Formula & Theory & Result \\
\hline
In-for-Si substitution in layer 2 of a-Ti0.50Si0.50/Si interface sample 7 (site 4, NN: 1 Ti + 4 Si) & r²SCAN (VASP, relaxed, spin orbit: False) & bulk-to-site segregation energy -1.85 eV; n-SBH change 0.131 eV; extra volume due to the impurity atom 2.43 Å³ \\
boron impurity in an open-volume site of an amorphous Hf0.50Si0.50 contact film on silicon (site 1, empty coordination shell, sample 3) & PET-MAD (a learned potential, unrelaxed) & bulk-to-site segregation energy 1.47 eV \\
a-Y0.33Si0.67/Si interface model 4 with As_Si in plane 1 (site 1, 4 Si in the first shell) & HSE06 + SOC & bulk-to-site segregation energy -0.683 eV; n-SBH change -0.261 eV \\
sample 1 of the a-Ti0.62(Si,Ge)0.38/Si0.5Ge0.5 contact stack with As-for-Si substitution at film site 5 (next to 8 Ti and 1 Ge) & PET-MAD (a learned potential, unrelaxed) & bulk-to-site segregation energy -0.878 eV \\
In_i in the a-Ti0.50(Si,Ge)0.50 layer of a contact to Si0.5Ge0.5 (site 2, coordination 3 Ge + 4 Si, sample #15) & PET-MAD (a learned potential, unrelaxed) & bulk-to-site segregation energy 0.586 eV \\
Se for Si in plane 1 (site 1, with 4 Si as neighbours) at a contact of amorphous Ti0.50Si0.50 on Si, sample 19 & r²SCAN (VASP, relaxed, k points: 4) & bulk-to-site segregation energy -1.23 eV; n-SBH change -0.0884 eV; extra volume due to the impurity atom 7.11 Å³ \\
silicon contacted by amorphous Ti0.50Si0.50 (wide sample 6) with As in place of Si at site 1 of plane 4 (4 neighboring Si atoms) & r²SCAN (VASP, relaxed) & bulk-to-site segregation energy -0.404 eV; n-SBH change -0.409 eV; extra volume due to the impurity atom 1.06 Å³ \\
substitutional Se on Si site 1 (2 Ge and 2 Si neighbors) in layer 5 of the a-Ti0.50(Si,Ge)0.50/Si0.5Ge0.5 interface (sample 2) & HSE06 + SOC & bulk-to-site segregation energy -0.462 eV; n-SBH change -0.617 eV \\
As-for-Si substitution in layer 1 of a-Hf0.50Si0.50/Si interface sample 2 (site 1, NN: 4 Hf + 3 Si) & PET-MAD (a learned potential, unrelaxed) & bulk-to-site segregation energy 0.0512 eV \\
S for Si in plane 1 (site 6, with 6 Ti and 3 Si as neighbours) at a contact of amorphous Ti0.50Si0.50 on Si, wide sample 8 & PET-MAD (a learned potential, unrelaxed) & bulk-to-site segregation energy -0.867 eV \\
substitutional Sb on Si site 1 (2 Ge and 2 Si neighbors) in layer 4 of the a-Ti0.50(Si,Ge)0.50/Si0.5Ge0.5 interface (sample 1) & PET-MAD (a learned potential, unrelaxed) & bulk-to-site segregation energy 0.144 eV \\
a-Ti0.50Si0.50/Si interface model 14 with Sb_Si in plane 5 (site 4, 4 Si in the first shell) & HSE06 (VASP, unrelaxed) & bulk-to-site segregation energy -0.522 eV; n-SBH change -0.915 eV \\
B for Ge in plane 1 (site 4, with 5 Ti, 1 Ge and 1 Si as neighbours) at a contact of amorphous Ti0.62(Si,Ge)0.38 on Si0.5Ge0.5, sample 4 & r²SCAN (VASP, relaxed) & bulk-to-site segregation energy -0.312 eV; n-SBH change 0.0911 eV; extra volume due to the impurity atom -8.67 Å³ \\
substitutional Ga on Si site 1 (1 Ge and 3 Si neighbors) in layer 1 of the a-Ti0.33(Si,Ge)0.67/Si0.5Ge0.5 interface (sample 3) & r²SCAN (our DFT code, unrelaxed) & bulk-to-site segregation energy -0.159 eV; n-SBH change 0.436 eV \\
substitutional Al on Si site 1 (1 Ge and 3 Si neighbors) in layer 4 of the a-Ti0.50(Si,Ge)0.50/Si0.5Ge0.5 interface (sample 3) & r²SCAN (VASP, relaxed) & bulk-to-site segregation energy -0.0269 eV; n-SBH change 0.605 eV; extra volume due to the impurity atom -1.07 Å³ \\
a-Ti0.50Ge0.50/Ge interface model 1 with As_Ge in plane 2 (site 2, 4 Ge in the first shell) & HSE06 (VASP, unrelaxed) & bulk-to-site segregation energy -0.498 eV; n-SBH change -0.427 eV \\